DFT results

Task: estimate the r2SCAN meta-GGA result for LiCa2Mg2AlN4 in C2/m.
Answer: formation energy -1.07 eV/atom

Q: What does HSE06 hybrid DFT give for Hf2ZrTi2Os5Ir5Al5 in I-4m2?
A: The theoretical min. direct gap is 1.07 eV and the bandgap calculated with spin–orbit coupling (SOC) is 0.90 eV.

Q: What does HSE06 hybrid DFT give for cesium monouranate in Cmmm?
A: The theoretical min. direct gap is 3.96 eV.

Q: What does r2SCAN meta-GGA give for NbGaAl2 in I-4m2?
A: The volume per atom is 15.6 Å³ per atom.